[transition-state theory on r2SCAN+rVV10] clean (100) surface of TiN, reaction [C4H9S]* + GaMe3 → Me* + [C4H9S]GaMe2 (GaMe3 = trimethylgallium) at a full inhibitor layer of butanethiol (bound by BuSH → C4H9S* + ½ H2; 5.6 per nm²), less one molecule per cell,, A = 1.78 nm², P = 10 Pa (remark: not checked against measurements; in the adsorbed product the ligand only bridges to the surface; the reference layer relaxed to a lower form; the separated products may be too high; with estimated vibrations): Arrhenius activation energy for desorption of the gaseous product at 250 °C = 1.50 eV, log₁₀ of the Arrhenius prefactor for desorption of the gaseous reaction product, in s⁻¹, at 250 °C = 20.4, common logarithm of k_des in s⁻¹ for the volatile product at 250 °C = 6.0
[transition-state theory on r2SCAN+rVV10] a-HfO2 with an OH site density of 6.7 sites/nm², reaction O-H* + Hf(NMe2)4 → O-Hf(NMe2)3* + HNMe2 (Hf(NMe2)4 = tetrakis(dimethylamido)hafnium) at a full inhibitor layer of pinacolborane (bound by HBpin + H* → BC6H12O2* + H2; 3.3 per nm²), A = 1.19 nm², P = 10 Pa (remark: not checked against measurements; from a constrained structure, not a true saddle; one patch of a glass that a learned potential made; the final products' energy is unknown; with estimated vibrations): log10(r_net / s⁻¹) per site at 150 °C, competing reactions neglected = -73.6, log10(r_net / s⁻¹) per site at 250 °C, competing reactions neglected = -60.5, log10(r_net / s⁻¹) per site at 350 °C, competing reactions neglected = -51.7
[transition-state theory on HSE06-D3(BJ)//r2SCAN+rVV10] methylated a-SiO2 representing SiOCH, with surface densities of 2.8 nm⁻² for Si-CH3 and 1.4 nm⁻² for OH, reaction [C2H3O2]* + CoCp(CO)2 → [C2H3O2]Co(C5H5)(CO)* + CO (CoCp(CO)2 = dicarbonyl(cyclopentadienyl)cobalt) at a full inhibitor layer of acetic acid (bound by AcOH + OH* → C2H3O2* + H2O; 0.7 per nm²), A = 1.45 nm², P = 10 Pa (remark: not checked against measurements; its electronic state is in doubt; one patch of a glass that a learned potential made; the slab may have a lower form; with estimated vibrations): log10(r_net / s⁻¹) per site at 150 °C, competing reactions neglected = -15.0, log10(r_net / s⁻¹) per site at 250 °C, competing reactions neglected = -12.3, log10(r_net / s⁻¹) per site at 350 °C, competing reactions neglected = -10.5
[transition-state theory on rev-vdW-DF2//r2SCAN+rVV10] tungsten (110) surface with an ordered (2×1) oxygen adlayer in three-fold hollows at half-monolayer coverage, reaction Ru(EtCp)2 → C14H17Ru* + H* (by C-H scission, on the surface's metal atoms; Ru(EtCp)2 = bis(ethylcyclopentadienyl)ruthenium) at a full inhibitor layer of (dimethylamino)trimethylsilane (bound by SiMe3(NMe2) → SiC3H9* + C2H6N*; 1.2 per nm²), A = 1.70 nm², P = 10 Pa (remark: not checked against measurements; assumes that the H is carried off; with estimated vibrations): log10(r_net / s⁻¹) per site at 150 °C, competing reactions neglected = -7.5, log10(r_net / s⁻¹) per site at 250 °C, competing reactions neglected = -6.3, log10(r_net / s⁻¹) per site at 350 °C, competing reactions neglected = -5.4
[optB88-vdW//r2SCAN+rVV10] clean Ru(0001), trihydrido(trimethylamine)aluminium adsorbed on a full inhibitor layer of (dimethylamino)trimethylsilane (bound by SiMe3(NMe2) → SiC5H14N* + ½ H2; 1.9 per nm²), 1.57 nm² surface unit cell (remark: not checked against measurements; it binds more strongly between the inhibitors): molecular adsorption energy, E(surface + molecule) − E(surface) − E(molecule) = -0.54 eV
[r2SCAN+rVV10] bare Cu(111), reaction Ta(NtBu)(NMe2)3 → Ta(NtBu)(NMe2)2* + NMe2* (Ta(NtBu)(NMe2)3 = (tert-butylimido)tris(dimethylamido)tantalum) at a full inhibitor layer of butanethiol (bound by BuSH → C4H9S* + ½ H2; 6.1 per nm²), less one molecule per cell,, 1.48 nm² cell (remark: a surface atom is drawn up, over an unknown barrier; an inhibitor lifts off the surface, over an unknown barrier; an unconfirmed saddle; includes a rearrangement of the surface; the inhibitors move aside, over an unknown barrier): reacting Ta···N separation at the transition state = 2.93 Å, reacting N···Cu separation at the transition state = 1.81 Å
[transition-state theory on r2SCAN+rVV10] disordered RuO2 layer on Ru(0001), with 3.8 OH per nm² (a model of ruthenium's native oxide), dicarbonyl(cyclopentadienyl)(ethyl)ruthenium adsorbed, 1.57 nm² cell, gas at 10 Pa (remark: not checked against measurements; one patch of a glass that a learned potential made): log10 θeq of the intact molecule at 250 °C, neglecting reactions = -4.1
[transition-state theory on r2SCAN+rVV10] amorphous Si3N4 with 4.3 NH2 and 4.3 NH per nm², reaction N-H* + Hf(NMe2)4 → N-Hf(NMe2)3* + HNMe2 (Hf(NMe2)4 = tetrakis(dimethylamido)hafnium) at a full inhibitor layer of octylphosphonic acid (bound by OctPO3H2 + NH2* → PC8H18O3* + NH3; 4.3 per nm²), less one molecule per cell,, 1.16 nm² cell, gas at 10 Pa (remark: not checked against measurements; from a constrained structure, not a true saddle; its edge-sharing tetrahedra may be unusually reactive; one patch of a glass that a learned potential made; the reference layer relaxed to a lower form; the slab has a lower form; with estimated vibrations): log10 of the pre-exponential factor for the reaction from the adsorbed state in s⁻¹ at 250 °C = 8.6, log10 k_fwd (k_fwd in s⁻¹, adsorbed reactant) at 250 °C = -39.8
[transition-state theory on rev-vdW-DF2//r2SCAN+rVV10] bare Pt(111), reaction Ru(dmpd)2 → C14H21Ru* + H* (by C-H scission; Ru(dmpd)2 = bis(2,4-dimethylpentadienyl)ruthenium), 1.07 nm² cell, gas at 10 Pa (remark: this method missed its lab check on sticking probabilities; a higher saddle may lie on the way; its electronic state is in doubt; the adsorbed molecule has a nearly broken bond): Arrhenius parameter Ea for the rate constant from the adsorbed state at 250 °C = 1.05 eV, log10 k_fwd (k_fwd in s⁻¹, adsorbed reactant) at 250 °C = 3.7
[transition-state theory on optB88-vdW//r2SCAN+rVV10] NH2/H-terminated Si(100)-(2×1) (one of each per dimer, all NH2 on the same side of the dimer row), reaction N-H* + HfCl4 → N-HfCl3* + HCl at a full inhibitor layer of butanethiol (bound by BuSH + NH2* → C4H9S* + NH3; 3.4 per nm²), less one molecule per cell,, A = 1.18 nm², P = 10 Pa (remark: not checked against measurements; from a constrained structure, not a true saddle; with estimated vibrations): log10(r_net / s⁻¹) per site at 150 °C, competing reactions neglected = -3.8, log10(r_net / s⁻¹) per site at 250 °C, competing reactions neglected = -0.5, log10(r_net / s⁻¹) per site at 350 °C, competing reactions neglected = -0.1
[transition-state theory on ωB97M-V//r2SCAN+rVV10] a-Al2O3 with an OH site density of 7.2 sites/nm², reaction [C8H18O3P]* + Mo(CO)6 → [C8H18O3P]Mo(CO)5* + CO at a full inhibitor layer of octylphosphonic acid (bound by OctPO3H2 → OctPO3H2*; 4.5 per nm²), less one molecule per cell,, A = 1.11 nm², P = 10 Pa (remark: not checked against measurements; one patch of a glass that a learned potential made; the reference layer relaxed to a lower form; the slab has a lower form; with estimated vibrations): Arrhenius parameter Ea for the rate constant from the adsorbed state at 250 °C = 1.63 eV, log10 k_fwd (k_fwd in s⁻¹, adsorbed reactant) at 250 °C = -3.4, log kb (base 10, backward reaction, s⁻¹) at 250 °C = 10.0, log10 of the reaction probability per surface collision at 250 °C = -14.3
[rev-vdW-DF2//r2SCAN+rVV10] molybdenum (110) surface with an ordered (2×1) oxygen adlayer in three-fold hollows at half-monolayer coverage, reaction Hf(NMe2)4 → C8H23HfN4* + H* (by C-H scission, on the surface's metal atoms; Hf(NMe2)4 = tetrakis(dimethylamido)hafnium) at a full inhibitor layer of aniline (bound by aniline → C6H6N* + ½ H2; 3.9 per nm²), 1.82 nm² surface unit cell (remark: not checked against measurements; the inhibitors move aside, over an unknown barrier): TS energy relative to separated reactants = 0.94 eV, activation barrier relative to the adsorbed state = 1.60 eV, ΔETS = ETS(with inhibitor) − ETS(without inhibitor), best site on each surface = 2.97 eV
[HSE06-D3(BJ)//r2SCAN+rVV10] wurtzite CoO(0001) with 5.7 bridging OH per nm² (a model of cobalt's native oxide), reaction Ru(tmm)(CO)3 → C7H5O3Ru* + H* (by C-H scission, and then H2O leaves to the gas; Ru(tmm)(CO)3 = tricarbonyl(trimethylenemethane)ruthenium) at a full inhibitor layer of 3-hexyne (bound by hexyne + H* → C6H11*; 2.8 per nm²), less one molecule per cell,, 1.40 nm² cell (remark: not checked against measurements; from a constrained structure, not a true saddle; the highest top is that of the by-product's leaving; the true top may be higher): TS energy relative to separated reactants = 1.43 eV, activation barrier relative to the adsorbed state = 2.11 eV, energy of an earlier top, at which the bonds change (relative to the separated reactants) = 0.51 eV